Formula	Symmetry	Theory	Remark	Result
YLiSiO4	Pnma, no. 62	r²SCAN	-	density 3.73 g/cm³; energy above competing phases 14 meV/atom; cohesive energy 6.34 eV/atom
(110) ordered Ga0.75Al0.25Sb surface	P-43m, no. 215	r2SCAN+rVV10	-	semilocal electron affinity 3.94 eV; semilocal ionisation energy 4.74 eV
Zn4CdSe4S	Imm2, no. 44	first-order quasi-harmonic phonons in HSE06 (with r2SCAN's k-mesh correction)	-	volume at 300 K with vibrations by HSE06 23.77 Å³ per atom; share of the positive part of the expansion at 300 K that modes with a negative Grüneisen parameter cancel, by HSE06 21 %
MgHg2CdS4	I-42m	derived from HSE06, and from the study of doping limits (r2SCAN+rVV10, against HSE06's band edges)	-	span between the two doping limits 1.69 eV
Co3Ca5Si4O16	P-1, no. 2	r2SCAN+U	the magnetic order is undecided	magnetic moment 0.3 μB/atom
(010) CuNa4TeO6 surface	P2/c, no. 13	r²SCAN	-	surface energy 0.7 J/m2
VIr16Ca7O48	P1, no. 1	r²SCAN	-	largest atomic moment 0.98 μB; magnetisation 0.04 T; lead of parallel spins over the best other order -42 meV per magnetic atom
GaBe2CuSe4	I-4, no. 82	r2SCAN+rVV10	-	magnetic moment 0.0 μB/atom
Mg2PbF6	P-31m, no. 162	r2SCAN+rVV10	-	volume 14 Å³/atom
NaCu15Al16Se24S8	P1	B3LYP	-	magnetic moment 0.0 μB/atom
(012) MnMo3B4 surface	Pm, no. 6	RPBE	-	adsorption energy of H by RPBE -0.486 eV; adsorption energy of CO by RPBE -1.32 eV; adsorption energy of H less that of CO by RPBE 0.84 eV
NiFe3	P4/mmm, no. 123	r²SCAN	-	largest atomic moment 3.02 μB; magnetisation 2.33 T; size of the spin polarisation at Fermi level 51 %; lead of parallel spins over the best other order 150 meV per magnetic atom
Nb8ScCo7Sr16O48	Fm-3m, no. 225	r2SCAN+U	-	shear modulus 114 GPa; Young's modulus 284 GPa
SiPN3	Cc	r²SCAN	-	formation energy -0.8 eV/atom
AlHf4C3	P63/mmc, no. 194	r²SCAN	-	elongation of the equilibrium shape 1.08; flatness of the equilibrium shape 1; share of the equilibrium shape on its main form of face 56 %; mean surface energy of the equilibrium shape 2.231 J/m²; formation energy of a 5 nm particle -0.676 eV per atom; sphericity of the equilibrium shape 0.90
AlTmS3	Ama2, no. 40	HSE06+D3	-	volume 24 Å³/atom